First-principles data

At the r2SCAN+rVV10 level, Na2Sn3O7 (P-1) shows a volume of 13.9 Å³/atom.

According to r2SCAN+rVV10, ZrNiGa23Al8Sb32 (Cm) has a volume of 28.4 Å³/atom.

At the r²SCAN level, TaNb11Si11B (Cm) shows a volume of 15.0 Å³/atom.

At the r²SCAN level, InV5O8 (C2/m) shows a volume of 12.8 Å³/atom.

At the r2SCAN+U+rVV10 level, Cu4WO5 (I4, #79) shows a volume of 12.9 Å³/atom.

At the r2SCAN+rVV10 level, Zr2InCBi (P-3m1) shows a volume of 21.4 Å³/atom.

According to r²SCAN, Ba2Sr2As3 (I2_13, #199) has a volume of 32.7 Å³/atom.

According to r²SCAN, NaCa15Y31GeO64 (Cm) has a volume of 15.7 Å³/atom.

According to r²SCAN, Sc3Hf2Sn3 (P6_3/mcm, #193) has a volume of 22.9 Å³/atom.

According to r2SCAN+U+rVV10, Ni(BF4)F (C2/c, #15) has a volume of 11.7 Å³/atom.

According to r²SCAN, Ca13Cd4O17 (P4/mmm, #123) has a volume of 14.3 Å³/atom.

At the r2SCAN+rVV10 level, In3Se2 (R-3m, #166) shows a volume of 26.4 Å³/atom.